The reaction SiH3CH3(g) → SiH2CH3* + H* (dissociative adsorption; SiH2CH3 goes to the Si atom and H to the Ga atom) at the two atoms of one dimer (bare Si and bare Ga) on clean silicon (001) surface with a 2×1 reconstruction (A = 2.36 nm² per surface cell) was studied in r²SCAN+rVV10, where its zero-point vibrational energy (ZPVE) correction to the barrier height, measured from the adsorbed state equals -0.05 eV, its zero-point correction to E$_{TS}$, with the separated reactants as the zero of energy equals -0.02 eV, its ZPE correction to the adsorption energy of the unreacted adsorbed state equals 0.03 eV and its ΔZPE of reaction (separated reactants → product) equals 0.00 eV.